DFT results

1. a-InGaZnO (In:Ga:Zn = 2:1:3), In atom (bonded to 6 O; 2.73 Å from the defect) at interstitial H (charge -1; as a hydroxyl; nearest metals Zn at 2.4 Å, Zn at 2.6 Å, In at 2.7 Å, In at 2.7 Å and Zn at 2.8 Å): DFT-r2SCAN (remark: not checked against measurements; a learned potential made the glass; it may ionize in a larger cell; metals trap two of the electrons, and in HSE06 such forms are almost never as stable as charge +1; includes a lasting rearrangement of the glass; without the cell's charged background, about 0.2 eV higher per unit of positive charge; with the core hole its sign may differ) ΔE$_B$(In 1s, initial state) with respect to the pristine-film In average -0.29 eV, ΔE$_B$(In 1s, initial state) with respect to the same site in the defect-free cell -0.05 eV
2. gaseous SiHFCl2, name: dichlorofluorosilane: ωB97X-D3(BJ) distance between Si and H 1.464 Å, distance between Si and F 1.586 Å, distance from the silicon centre to a ligand chlorine atom 2.022 Å, angle Cl-Si-Cl 110 °, chlorine–silicon–fluorine angle 108 °, chlorine–silicon–hydrogen angle 110 °
3. (101) surface of α-cristobalite SiO$_2$ with 4.9 F/nm², etch step (*O)3SiF + CF3(g) → (*O)2SiF• + *OCF3 (CF3• breaking the Si-O back bond, from the O side), in-plane supercell area: 1.63 nm2: HSE06-D3(BJ)//r2SCAN+rVV10 (remark: not checked against measurements; other bonds change too) reaction energy ΔE$_r$ from the isolated reactants to the product 0.81 eV
4. amorphous InGaZnO$_4$ with a surface OH density of 6.9 nm⁻², reacted MoF6 (turned into F6MoO (with O from the slab, on In and Zn)), 0.86 nm⁻² coverage: r2SCAN on r2SCAN+rVV10 geometries (remark: one small patch, and a learned potential made the glass; the surface is metastable, as it has a lower form; other products may be lower) ΔVL on adsorption with respect to the adsorbate-free substrate 0.76 eV
5. m-phase HfO$_2$(010) film between TiN(001) contacts with 3.7 added oxygen atoms per square nanometer, O atom (bonded to 1 Nb at 1.94 Å and 2 Hf at 2.05 to 2.24 Å; bonded to the added Nb; 4.3 Å into the monoclinic HfO2(010) from the electrode's outer plane) at Nb on Hf's site (2.9 Å into the monoclinic HfO2(010) from the electrode's outer plane) in a stack: PBEsol ΔSCF on r2SCAN geometries (remark: atoms' shifts narrowly missed their lab check; one small model of the interface) E$_B$(O 1s, with defect) − E$_B$(O 1s, same atom without defect) 0.00 eV, initial-state contribution to the O 1s core-level shift relative to the same atom without the defect 0.40 eV, final-state component of the O 1s CLS vs. the same atom in the defect-free cell -0.40 eV
6. OH-terminated amorphous TiO$_2$ (4.1 OH nm⁻²), reaction Ru(C6H6)(chd) → Ru(C6H6)* + chd (Ru(C6H6)(chd) = (benzene)(1,3-cyclohexadiene)ruthenium), 1.46 nm² periodic slab model: optB88-vdW//r2SCAN+rVV10 (remark: not checked against measurements; its electronic state is in doubt; one patch of a glass that a learned potential made; other bonds change too) ΔE$_{rxn}$ (separated reactants → separated products) 1.42 eV
7. *CH$_3$N(CH$_2$)CH$_3$ → *CH$_3$N(CH$_2$)CH$_2$ + *H over Mo(110): optB88-vdW//rev-vdW-DF2 (remark: not checked against measurements) surface reaction energy ΔE, each adsorbate in its own cell -0.40 eV
8. formation of Ta(CH$_3$)NCl$_2$* and CH$_4$* from Ta(CH$_3$)$_2$NCl$_2$* and H* on the nitrogen-terminated (10-11) facet of ε-TaN: RPBE//rev-vdW-DF2 (remark: a lower path, on which other bonds change too, may exist; a much lower path may exist) activation barrier with respect to the separately adsorbed reactants 1.70 eV
9. elementary step Si(CH$_3$)$_2$(OH)* + * → Si(CH$_3$)(OH)* + CH$_3$* on W(110): harmonic transition-state theory on RPBE//rev-vdW-DF2 log10 k$_f$(200 °C) in s⁻¹ 6.6, log10 k$_f$(300 °C) in s⁻¹ 7.7, log10 k$_f$(400 °C) in s⁻¹ 8.5, common logarithm of the rate constant of the back reaction in s⁻¹ per site, at 300 °C and unit coverages 4.3
10. bare Ru(0001), reaction Ta(NMe2)5 → C10H29N5Ta* + H* (by C-H scission; Ta(NMe2)5 = pentakis(dimethylamido)tantalum) at a full inhibitor layer of acetic acid (bound by AcOH → C2H3O2* + ½ H2; 7.6 per nm²), less one molecule per cell,, 1.57 nm² cell: rev-vdW-DF2//r2SCAN+rVV10 (remark: not checked against measurements; a product has no bond to the surface, and might desorb) reaction energy with the products still adsorbed, referenced to the separated reactants 0.35 eV
11. gaseous Rh(thd)(CO), name: carbonyl(2,2,6,6-tetramethyl-3,5-heptanedionato)rhodium: binary-encounter-Bethe (BEB) theory on Hartree-Fock orbitals with an ωB97M-V threshold (remark: not checked against measurements; Hartree-Fock's electronic state may differ from DFT's) total electron ionization cross section at 50 eV 33.7 Å², total electron ionization cross section at 70 eV 36.6 Å², total electron ionization cross section at 100 eV 36.4 Å², total electron ionization cross section at 200 eV 29.8 Å², total electron ionization cross section at 500 eV 17.9 Å², total electron ionization cross section at 1000 eV 11.0 Å²
12. second transition state in the aqueous cleavage of the Si-C bond of Si(OH)3-CH2SiH3 (a cluster model of SiC or SiCO) by F⁻, 4 further explicit waters, etchant at 1 mol/L, associative path; at this point: Si-C breaks and H transfer: ωB97M-V/SMD//B3LYP-D4 Wiberg bond index of the Si–C bond to the leaving group 0.15, IAO net charge q(Si) of the central atom 1.95 e, intrinsic atomic orbital (IAO) charge of the departing carbon -1.22 e
13. isolated system of two neutral oxygen atoms, lowest potential curve found, separated-atom asymptote set to zero: scalar-relativistic MP2 (remark: not checked against measurements; the basis may hold a barely bound electron too tightly) V(r = 0.7 Å) 36.73 eV
14. tetragonal molybdenum silicide MoSi$_2$ (I4/mmm), free-standing 0.68 nm thick (110) film, 3 atomic planes, ordered array of 5.6 H adatoms per nm² on the upper surface: RPBE on rescaled r2SCAN geometries (remark: not checked against measurements) E$_{ads}$ per H atom (vs. ½ H$_2$, negative = exothermic, ZPE excluded) 0.02 eV
15. CH3F adsorbed on Ir(111): rev-vdW-DF2 adsorption-induced change in zero-point energy 0.02 eV, net adsorbate charge (Bader partitioning of the electron density) -0.02 e, work-function difference between the surface with and without the adsorbate, one adsorbate per 1.03 nm² -0.52 eV, highest-frequency harmonic mode of the adsorbate 3044 1/cm
16. Si, In$_{\mathrm{Si}}$, BTE-RTA, T = 300 K, q = -1, n$_{def}$ = 1e20 cm⁻³, carrier-phonon scattering not included: r2SCAN + T-matrix and Boltzmann transport (remark: this method missed its lab check on dopants that give free carriers) cut-off frequency below which phonon modes account for 50% of the lattice heat conduction 1.7 THz, phonon mean free path at 50% cumulative thermal conductivity 510 nm